Calculated properties

Crystal & Space group & Case & Functional & Remark & Result & experiment \\
\hline
NiPtGeSi & P4mm & - & DFT-PBEsol & - & formation energy -0.43 eV per atom & - \\
ferroelectric LiNbO3 & R3c & -1.5% biaxial strain in the (0001) plane & DFT-PBE & - & hole mass (harmonic mean over directions) 1.870 m_e; energy relative to the unstrained cell 3.572 meV/atom; mean in-plane stress, positive in tension -3.363 GPa & - \\
wurtzite cadmium(II) telluride & P6₃mc & started as wurtzite & MACE-MPA-0 (machine-learned potential) & - & shear modulus (Hill average) 11.72 GPa; Young's modulus (Hill average) 31.44 GPa; elastic constant C11 49.78 GPa; elastic constant C12 28.60 GPa; elastic constant C13 20.29 GPa; elastic constant C33 60.01 GPa & CdTe (F-43m): shear modulus = 13.9 GPa (polycrystal), Young's modulus = 36.5 GPa (polycrystal, 298 K, hot-pressed) \\
LuYGa2O6 & Imm2 & - & DFT-r2SCAN & - & formation energy -2.92 eV per atom & - \\
CoMn₂Nb₃Si₃ & Amm2 & - & DFT-PBE & - & largest spin moment on one atom 1.430 μB & - \\
zinc-blende AlAs & F-43m & -4.5% biaxial strain in the (001) plane & CHGNet 0.3.0+D3(BJ) (machine-learned potential) & - & energy relative to the unstrained cell 2.315 meV/atom; mean in-plane stress, positive in tension -0.864 GPa & - \\
beta-tridymite SiO2 & P63/mmc & at 4 GPa & DFT-r2SCAN & - & electron effective mass 0.61 electron masses & SiO2 (amorphous): electron mass = 0.5 m_e (film, tunnelling effective mass, thermally grown thin oxide, Fowler-Nordheim tunnelling) \\
wolframite-type scandium orthotantalate & - & -4.5% biaxial strain in the (001) plane & BLYP & - & energy relative to the unstrained cell 48.48 meV/atom; mean in-plane stress, positive in tension -15.01 GPa & - \\
Sn₂SeTe & - & ultrathin sheet & DFT-PBE & doubtful & calculated band gap 0.63 eV & - \\
AgYLiP₂ & Pmmm & +2% uniaxial strain along [010] & DFT-PBEsol & - & density of states within about 0.2 eV of the Fermi level 0.362 states/eV per atom; energy relative to the unstrained cell 2.536 meV/atom; uniaxial stress, positive in tension 2.665 GPa & - \\
NbSbO₅ & Cc & - & MACE-MPA-0 (machine-learned potential) & - & lowest optical phonon at the zone centre (negative if imaginary) 105.8 cm⁻¹ & - \\
Ta₃HfSi₄ & Pmmm & - & DFT (LDA) & - & density of states within about 0.2 eV of the Fermi level 0.404 states/eV per atom & - \\
Ga₇P₄Sb₃ & Cm & -1.5% biaxial strain in the (001) plane & DFT-PBE & - & energy relative to the unstrained cell 4.358 meV/atom; mean in-plane stress, positive in tension -1.860 GPa & - \\
MoWN₂ & P6₃/mmc & - & DFT-PBEsol & - & density of states within about 0.2 eV of the Fermi level 0.344 states/eV per atom; shear modulus (Hill average) 220.9 GPa; Young's modulus (Hill average) 559.4 GPa; elastic constant C11 654.8 GPa; elastic constant C12 259.8 GPa; elastic constant C13 239.2 GPa & - \\
NiIrGe₂ & Pmn2₁ & +2% biaxial strain in the (001) plane & DFT-PBE & - & lattice constant a 3.705 Å; lattice constant b 5.496 Å; lattice constant c 6.001 Å; density 10.77 g/cm³; mean distance to the nearest neighbour 2.438 Å; shortest distance from Ir to its first shell of neighbours 2.440 Å & - \\
Bi₄Mn₂Ho₉Er₃ & Pm & - & DFT-PBE & - & lattice constant a 8.273 Å; lattice constant b 4.257 Å; lattice constant c 14.32 Å; β of the conventional cell 90.00 ° & - \\